DFT results

olivine Co₂SiO₄ by B3LYP => aggregate shear modulus 54.3 GPa, tensile modulus (isotropic) 144 GPa, Poisson's ratio of a randomly oriented polycrystal 0.326, elastic modulus C11 189 GPa, elastic modulus C12 94.1 GPa, elastic modulus C13 89.3 GPa [experiment: shear modulus = 62 GPa (olivine, single crystal, 298 K, Hill average of single-crystal constants, resonance), Poisson's ratio = 0.316 (olivine, single crystal, 298 K, Hill average of single-crystal constants, resonance)]